DFT results

MgNiGeO4 (Imma) / DFT-r2SCAN / ΔHf -2.04 eV per atom
cubic LiAuIn2(1 1 1) (#225) / r2SCAN+rVV10 (remark: perhaps lowered by a distortion) / surface energy 0.60 J m⁻²
monoclinic ordered Sn0.5Ge0.5Te (#11) / r2SCAN+rVV10 / density ρ 6.10 g/cm3 / ΔE vs. competing phases 48 meV atom⁻¹ / cohesive energy per atom 3.26 eV per atom
monoclinic NaLiV2Mo2O12 (#12) / r2SCAN+rVV10 / B0 54 GPa
tetragonal NdScGe (#139) / DFT-r2SCAN / density ρ 5.83 g/cm3 / ΔE vs. competing phases -47 meV atom⁻¹ / DOS at the Fermi level 0.49 per eV per atom
rhombohedral Mn4Sc3HfTi8O24 (#146) / DFT-r2SCAN / atomic volume 10.9 A^3/atom
tetragonal CdZn3Be4Se8 (#111) / DFT-HSE06 / calculated energy band gap 3.20 eV
hexagonal La5InN4(10-18) (#194) / DFT-r2SCAN / work function 2.33 eV
cubic La3Ga3Sb2O12 (#230) / DFT-r2SCAN / calculated smallest direct band-gap energy Eg,dir 1.74 eV
orthorhombic NaLa4AgO8 (#53) / DFT-r2SCAN / density ρ 6.31 g/cm3 / ΔE vs. competing phases -27 meV atom⁻¹ / cohesive energy per atom 5.92 eV per atom
cubic LiCdAl3As4 (#215) / DFT-r2SCAN / shear modulus of elasticity 38 GPa / elastic modulus 95 GPa
trigonal Al5Cr2V5O18(0001) (#147) / DFT-r2SCAN (remark: on (0001), next to Cr and O) / r2SCAN dissociative adsorption energy of H2 (adjacent fragments) 0.07 eV
monoclinic Mg35Mn4GeO40 (#8) / r2SCAN+U / largest atomic magnetic moment 4.21 μB / energy advantage of parallel spin alignment over the best alternative arrangement -49 meV per magnetic atom
orthorhombic SrCu2O2 (#71) / DFT-r2SCAN / density ρ 4.12 g/cm3 / ΔE vs. competing phases 139 meV atom⁻¹ / cohesive energy per atom 4.47 eV per atom; vs measured: SrCu2O2 (I41/amd): density = 5.54 g/cm³ (single crystal, X-ray density, X-ray diffraction)
trigonal Sc10Sn6N (#162) / DFT-r2SCAN / net magnetic moment μ 0.00 Bohr magnetons per atom
triclinic Er8MnAl7O24 (#2) / r2SCAN0 (remark: 4f levels left out) / calculated energy band gap 4.36 eV
rhombohedral Ti2Ta5W2Hg2B16 (#166) / DFT-r2SCAN / atomic volume 10.1 A^3/atom
Zn3Se2S (Cc), (13-3) surface / r2SCAN+rVV10 / surface energy 0.60 J m⁻²
monoclinic Mo5OsSi12 (#12), H interstitial / DFT-r2SCAN / binding energy for single-H insertion -1.77 eV / volume change on inserting one H atom 3.8 Å³ / net cell magnetic moment change ΔM for one added H atom 0.00 μB
tetragonal RbNaSr2Ru6As6 (#99) / r2SCAN+rVV10 / density ρ 6.67 g/cm3 / ΔE vs. competing phases 14 meV atom⁻¹ / cohesive energy per atom 4.66 eV per atom / DOS at the Fermi level 0.34 per eV per atom
YAl3Te6 (P-31c), (10-10) surface / r2SCAN+rVV10 / surface energy 0.40 J m⁻²
trigonal SrY2Zr6N9 (#162) / DFT-r2SCAN / density ρ 6.65 g/cm3 / ΔE vs. competing phases 28 meV atom⁻¹ / cohesive energy per atom 6.70 eV per atom / DOS at the Fermi level 0.25 per eV per atom
Dy3Ni3Cu (Cmcm), (021) surface / the study of adsorption in HSE06 (starting from r2SCAN's structures) / E_ads(H) from HSE06 -0.82 eV / HSE06 adsorption energy of CH3 0.09 eV / HSE06 adsorption energy difference E_ads(H) − E_ads(CH3) -0.91 eV
tetragonal WNi9Zn2 (#139) / DFT-r2SCAN / density ρ 10.35 g/cm3 / ΔE vs. competing phases 63 meV atom⁻¹ / cohesive energy per atom 4.46 eV per atom / DOS at the Fermi level 0.93 per eV per atom